Simulation summary

According to r2SCAN, a Ba2RhPd(20-21) slab (P-3m1, #164) has a surface energy of 0.60 J/m².
According to a search for surface states (r²SCAN), ZnAl2As2Te (Cc, #9) has a calculated reach of empty surface states into the gap of 0.29 eV, a calculated reach of filled surface states into the gap of 0.00 eV and a calculated part of the gap that surface states fill of 0.29 eV.